Calculated properties

tetragonal Ti$_3$Ir (space group P4/mmm) by GAM -> density of states within about 0.2 eV of the Fermi level 1.569 states/eV per atom, mean Fermi velocity 2.575 10⁵ m/s, shear modulus (Hill average) 80.45 GPa, Young's modulus (Hill average) 206.0 GPa, energy relative to the Pm-3n structure -2.31 meV/atom, Poisson's ratio (Hill average) 0.280
rhombohedral PdNiF$_6$ (space group R$\bar{3}$), +−+− spin arrangement by DFT-HSE06 -> calculated band gap 2.8 eV
tetragonal SrZn$_2$InGe (space group I4mm) by DFT-r2SCAN -> density 6.107 g/cm³, mean distance to the nearest neighbour 2.781 Å, lattice constant a 4.401 Å, lattice constant c 11.39 Å, mean distance from the Zn site to its 8 nearest neighbours 2.886 Å
orthorhombic Nb$_8$Rh (space group Fmmm) by MACE-MPA-0 (machine-learned potential) -> shear modulus (Hill average) 36.31 GPa, Young's modulus (Hill average) 102.7 GPa, Poisson's ratio (Hill average) 0.414, longitudinal speed of sound in a polycrystal 5.286 km/s, transverse speed of sound in a polycrystal 2.028 km/s, elastic Debye temperature 262.9 K
tetragonal Mn$_3$CoGa$_4$ (space group P4/mmm) by rSCAN -> density of states within about 0.2 eV of the Fermi level 0.389 states/eV per atom, spin polarisation near the Fermi level -13.50 %, largest spin moment on one atom 2.786 μB
trigonal Pb$_3$SSe$_2$ (space group P$\bar{3}$m1), +1.5% biaxial strain parallel to (0001), zero out-of-plane strain by PBEsol0 -> calculated band gap 1.2 eV
trigonal W$_2$MoVTe$_8$ (space group P3m1) by DFT (LDA) -> calculated band gap 0.0 eV
triclinic Zn$_2$In$_2$GaGe (space group P$\bar{1}$), P$\bar{1}$ atomic arrangement with 67% mixed pairs by DFT (LDA) (remark: doubtful: it includes the strain energy of another functional's geometry) -> formation energy 0.1 eV per atom
cubic PdSe (space group Fm$\bar{3}$m) by DFT (LDA) -> calculated band gap 0.0 eV [measured: PdSe (B34, P42/m): band gap 0.2 eV (polycrystal, thermal gap, n-type)]
1T-ZrTe2 (space group P-3m1), +2.4% shear strain between [11-20] and [1-100] by HSE06+D3(BJ) -> calculated band gap 0.0 eV
rhombohedral Ba$_3$Be$_3$As$_2$PH$_3$ (space group R3), +0.8% (10$\bar{1}$0) biaxial strain by DFT-r2SCAN -> volume 18 Å³ per atom
orthorhombic GeSi$_5$ (space group C222), -1.5% (001) biaxial strain by DFT-r2SCAN -> mean electron effective mass 0.34 electron masses
AlBN2 (space group P-6m2) by r²SCAN+rVV10 -> density 2.236 g/cm³, mean distance to the nearest neighbour 1.651 Å, lattice constant a 2.860 Å, mean distance from the Al site to its 3 nearest neighbours 1.651 Å
tetragonal V$_2$WGe$_2$ (space group P4/mbm) by DFT-PBEsol -> elastic constant C33 252.0 GPa, elastic constant C44 121.3 GPa, Poisson's ratio (Hill average) 0.315, longitudinal speed of sound in a polycrystal 5.602 km/s, transverse speed of sound in a polycrystal 2.909 km/s, elastic Debye temperature 401.5 K
TaIrCo4 (space group F-43m), -0.75% biaxial strain in the (001) plane by HISS (remark: doubtful: the cells may be in different spin or electronic states, so their differences needn't come from the stated change) -> density of states within about 0.2 eV of the Fermi level 0.330 states/eV per atom, spin polarisation near the Fermi level -73.14 %, largest spin moment on one atom 2.093 μB
tetragonal Li$_2$CaZrAs$_4$ (space group P4mm), +0.75% (110) biaxial strain by optB88-vdW -> density of states within about 0.2 eV of the Fermi level 0.345 states/eV per atom, energy relative to the unstrained cell 0.796 meV/atom, mean in-plane stress, positive in tension 0.850 GPa
monoclinic C$_4$H$_9$N$_5$ (space group C2/c), -1.5% biaxial strain parallel to (001), zero out-of-plane strain by SG4 -> calculated band gap 5.1 eV
monoclinic Cr$_4$Mo$_3$ (space group C2/m), +1.5% (001) biaxial strain by DFT-r2SCAN -> longest distance from Mo to its first shell of neighbours 3.041 Å, strain normal to the (001) plane -1.206 %
Mn3Co4Ge (space group P4/mmm) by SevenNet-l3i5 (machine-learned potential) (remark: doubtful: it relaxed to a cell whose proportions differ from the given one's by over 8%) -> formation energy -0.1 eV per atom
tetragonal MoCo$_2$Pt (space group I4/mmm) by DFT-PBEsol -> volume 13 Å³ per atom
orthorhombic Mg$_3$S$_2$Te (space group Immm) by DFT-r2SCAN -> volume 20 Å³ per atom
orthorhombic ordered In$_{0.75}$Ga$_{0.25}$P (space group Amm2), +2.25% biaxial strain parallel to (001), zero out-of-plane strain by DFT-r2SCAN -> mean distance to the nearest neighbour 2.498 Å, shortest distance from P to its first shell of neighbours 2.434 Å, longest distance from P to its first shell of neighbours 2.613 Å
Ca8Zn6CdSn (space group Cmmm) by DFT-r2SCAN -> density 3.856 g/cm³, mean distance to the nearest neighbour 3.183 Å, mean distance from the Sn site to its 8 nearest neighbours 3.234 Å
tetragonal CaZr$_4$N$_5$ (space group I4/m) by DFT-HSE06 -> calculated band gap 0.0 eV